Q: What does r2SCAN+rVV10 give for FrH4I3 (C2/m)?
A: The atomic volume is 31.7 Å³ per atom.

Task: estimate the DFT (r2SCAN) result for orthorhombic La2Ir2Al (Immm).
Answer: formation energy -0.84 eV per atom

Q: What does DFT (r2SCAN) give for TiCrRhAl (F-43m)?
A: The distance between the nearest chromium and aluminum atoms is 2.63 Å, the distance between the nearest titanium and chromium atoms is 2.63 Å and the distance between the nearest titanium and rhodium atoms is 2.63 Å.

Q: What does r2SCAN+U give for cubic KHg2UCl6 (Fm-3m)?
A: The distance between the nearest uranium and chlorine atoms is 2.53 Å, the distance between the nearest potassium and chlorine atoms is 3.14 Å and the distance between the nearest mercury and chlorine atoms is 4.02 Å.

Task: estimate the DFT (r2SCAN) result for Ca3Ag4In (P4/mmm).
Answer: formation energy -0.27 eV per atom

Task: estimate the r2SCAN+rVV10 result for tetragonal SrFeB (P4/nmm).
Answer: density of states at the Fermi level 0.49 per eV per atom

Q: What does r2SCAN+rVV10 give for monoclinic C18H10S2 (P2_1/c)?
A: The average Bader volume of C is 10.4 Å³, the average Bader volume of H is 6.4 Å³ and the average Bader volume of S is 24.9 Å³.

Q: What does DFT (r2SCAN) give for orthorhombic YbNiB4 (Pbam)?
A: The worst-axis resistivity scaling figure of merit ρ0 × λ is 44.5 ×10⁻¹⁶ Ω m².

Q: What does r2SCAN+rVV10 give for monoclinic CsRbZrTe3 (C2/c)?
A: The E_hull is 40 meV atom⁻¹, the cohesive energy of the solid is 3.72 eV per atom, the ρ is 4.54 g/cc and the E_form (SOC) is -1.199 eV per atom.

Task: estimate the r2SCAN+rVV10 result for rhombohedral AgSnTeSe (R-3m).
Answer: plasma frequency ωp 3.39 eV, root-mean-square Fermi velocity 6.39 ×10⁵ m/s, ρλ 28.1 ×10⁻¹⁶ Ω m², min. plasma freq. 2.57 eV, ωp,max 3.73 eV and product of resistivity and electron mean free path along the most favourable axis 23.4 ×10⁻¹⁶ Ω m²

Task: estimate the r2SCAN+U result for rhombohedral BaV(SO4)2 (R-3).
Answer: second-order elastic constant C15 3.8 GPa

Q: What does r2SCAN+rVV10 give for triclinic C10H13ClN4O3 (P-1)?
A: The average Bader volume of C is 7.1 Å³, the average Bader volume of H is 5.3 Å³, the average Bader volume of O is 16.4 Å³, the average Bader volume of N is 11.9 Å³ and the average Bader volume of Cl is 32.1 Å³.